Computed values

formula, space group, case, method, remark, result, experimental value
ZrMoN2, P-6m2, "neutral vacancy on the Zr sublattice, periodic cell with 36 atoms", LDA, -, N(E) within ~0.4 eV of EF 0.292 states/eV per atom, -
(110)-oriented Na2BrCl surface, P4/mmm, film thickness 5.8 Å, PBE+D3, doubtful: it includes the strain energy of another functional's geometry, E_surf 0.29 J/m2, -
(11-20)-oriented In2Al3P3As2 surface, R3m, film thickness 8.1 Å, GGA-PBEsol, -, E_surf 0.75 J/m2, -
Cd6SeS5, P31m, -, GGA-PBEsol, -, polycrystalline longitudinal elastic wave velocity vl 4.047 km s⁻¹; transverse elastic wave velocity in the polycrystal 1.837 km s⁻¹; Debye temperature (elastic) 210.2 K, -
Al4AsP3, P-43m, -, GFN1-xTB (tight binding), -, mean atomic volume 21.4 A^3/atom, -
PdNi, C2/m, "neutral vacancy on the Pd sublattice (next to 10 Ni and 2 Pd), periodic cell with 24 atoms", GGA-PBEsol, -, N(E) within ~0.4 eV of EF 1.455 states/eV per atom; spin polarisation of the electronic states near the Fermi level -57.26 %; cell spin magnetic moment 12.23 Bohr magnetons; largest local magnetic moment (spin contribution) 0.862 Bohr magnetons, -
galena (lead sulphide), -, "(001) face, film thickness 15.1 Å", HSE06@PBE, -, computed bandgap energy 1.28 eV, bulk PbS (Fm-3m): band gap 0.4 eV (bulk)
AlIn3C2O2, P3m1, -, SevenNet-0 (machine-learned potential), -, mean atomic volume 15.8 A^3/atom, -
(100)-oriented TaMo2 surface, Fmmm, film thickness 4.8 Å, r²SCAN, -, N(E) within ~0.2 eV of EF 1.362 states/eV per atom, -
fcc indium, -, "substitutional Cd, site fraction 1/27", GGA-PBE, -, N(E) within ~0.4 eV of EF 0.449 states/eV per atom, -
NbW2S6, Cm, -, PBE+D3(BJ), -, average layer spacing d_avg 5.891 Å, -
SrMgSe2, P4/mmm, "(110) surface, 8.9 Å film", r²SCAN, -, avg. NN distance rNN 2.806 Å; film thickness t from the outermost nuclear positions 6.287 Å; minimum nearest-neighbour distance 2.589 Å, -